First-principles data

Crystal; Space group; Case; Method; Remark; Result
Ga2S2Te; I41md; substitutional tin impurity at the tellurium site, 1 in 6; r2SCAN+D3(BJ); doubtful: it includes the strain energy of another functional's geometry; substitutional energy 1.9 eV
BaCu3O4; Cmmm; substitutional rubidium impurity at the barium site, 1 in 4; r2SCAN; -; "total spin magnetic moment of the cell 3 μ_B; largest atomic spin magnetic moment 0.524 μ_B"
In2GaAl4P7; Imm2; neutral Ga-on-P antisite (next to 4 Al), 28-atom cell, from the pure elements; TM; doubtful: it includes the strain energy of another functional's geometry; defect formation energy 3.5 eV
Ta2NbW3Mo6; Immm; (001) surface, 20.1 Å film; r2SCAN; -; electron work function 4.6 eV
NbWSnS6; Cm; sheet, 1 layer; HSE06+D3(BJ); -; electron work function 5.9 eV
Ti2Cr2CN3; R-3m; -; TASK; -; "average DOS within approximately ±0.2 eV of the Fermi level 0.416 states/eV per atom; spin polarization near the Fermi level 40.91 %; largest atomic spin magnetic moment 2.685 μ_B"
MgSc2SnO6; P-3m1; -; PBEsol; doubtful; low-frequency dielectric constant 14
CdZn2S3; Imm2; -; HSE06; -; "calculated largest E_g near the Fermi energy 2.767 eV; calculated electronic gap between occupied and empty levels 2.767 eV"
NbMo5; C2/m; (010) surface, 4.5 Å film; r2SCAN+SOC; -; electron work function 4.4 eV
Mg2Zn5S6Se; R3m; Al substituting for Zn (site 5 of 5), 1 in 15; r2SCAN; -; "unit cell dimension a 3.907 angstrom; lattice constant c 66.87 angstrom; mean dopant–neighbour distance over the 4 closest atoms 2.294 angstrom; volumetric strain based on volume per atom 0.702 %"
Mg2Ti3In; Amm2; -; r2SCAN; -; "ρ 4.414 g/cm3; mean distance to the closest neighbouring atom 2.886 angstrom; unit cell dimension a 4.824 angstrom; unit cell dimension b 3.083 angstrom; lattice constant c 15.53 angstrom; average distance from Ti to its 12 nearest neighbors 2.996 angstrom"
LaCo2Zn5; -; thin film exposing the (010) face, about 7 Å thick (on the ordered crystal's own axes), with Cd for the outermost Zn; HSEsol; -; electron work function 3.8 eV
LaYAg2; P4/mmm; -; HSE06; -; calculated energy gap 0.0 eV
Zr3SnTe8; P63mc; -; MGGAC; -; average DOS within approximately ±0.4 eV of the Fermi level 0.241 states/eV per atom
Mo3WReS9Te; Cm; -; HSE06+D3(BJ); -; calculated energy gap 0.0 eV
InBiS2; -; thin film exposing the (100) face, about 12 Å thick (on the ordered crystal's own axes), with Se for the outermost S; r2SCAN; -; average DOS within approximately ±0.2 eV of the Fermi level 0.100 states/eV per atom